When Zr3TiN4H4 (I4mm) is calculated with HSE06, the calculated band gap is 0.39 eV. We ran r2SCAN on the (100) surface of HfCoGe (Pnma) (9.6 Å film) and found that its density of states within about 0.2 eV of the Fermi level is 0.551 states/eV per atom. When F substituting for O (next to 1 Cr) in CrIn2SbO8 (Cmmm) (1 in 16) is calculated with HSE06 (remark: doubtful), the calculated widest gap near the Fermi level is 1.719 eV. When a neutral missing La atom (v<sub>La</sub>) (next to 3 S and 3 Se) in La<sub>3</sub>Se<sub>2</sub>S (#164) (24-atom simulation cell) is calculated with r2SCAN, the mean outward shift of the defect site's first shell of neighbours is 0.033 Å and the largest shift of a host atom is 0.092 Å. We ran LDA on a two-dimensional crystal of PdSnSe<sub>4</sub> (#10) (layer number N = 1) and found that its electron affinity is 5.35 eV. When S at the O position (S<sub>O</sub>) (site 8 of 8) in MgSn<sub>3</sub>Zn<sub>4</sub>O<sub>8</sub> (#6) (1/16 substitution) is calculated with r2SCAN+D3(BJ), the mean distance from the doped site to its 4 nearest neighbours is 2.522 Å and the change in volume per atom is 3.179 %. When a two-dimensional crystal of PtSe<sub>2</sub> (#166) (layer number N = 1) is calculated with r2SCAN, the ionization energy is 5.92 eV. We ran PBEsol on SrMg<sub>4</sub>Ga<sub>2</sub>(1 0 0) (#65) (6.8-Å-thick slab) and found that its work function is 3.59 eV. When a neutral missing As atom (v<sub>As</sub>) in MgRuAs (#62) (24-atom simulation cell) is calculated with r2SCAN, the density of states within about 0.4 eV of the Fermi level is 0.438 states/eV per atom. When double perovskite NaBa<sub>2</sub>O<sub>6</sub>I is calculated with MACE-MPA-0 (machine-learned potential), the energy of formation is -1.97 eV/atom. When a neutral missing P atom (v<sub>P</sub>) in Zr<sub>4</sub>PN<sub>2</sub> (#63) (28-atom simulation cell) is calculated with r2SCAN, the density of states within about 0.4 eV of the Fermi level is 0.451 states/eV per atom. We ran r2SCAN on V<sub>2</sub>GaC MAX phase and found that its energy of formation is -0.62 eV/atom. When Mg<sub>2</sub>Hg<sub>4</sub>SeS<sub>5</sub> (#1) is calculated with r2SCAN+rVV10+SOC, the volume is 24.9 Å³/atom. When GaAl<sub>5</sub>As<sub>5</sub>Sb (#156) is calculated with DD-RSH-CAM, the calculated widest gap near the Fermi level is 1.096 eV and the calculated gap between filled and empty levels is 1.096 eV. When Sc<sub>10</sub>Ga<sub>3</sub>As<sub>3</sub> (#189) is calculated with HSE06 (remark: doubtful: the average over energy may be far from the value at the Fermi level itself, and can even change the other way), the density of states within about 0.4 eV of the Fermi level is 0.439 states/eV per atom. We ran MACE-MPA-0 (machine-learned potential) on CePt<sub>4</sub>In (#216) and found that its volume is 18.8 Å³/atom.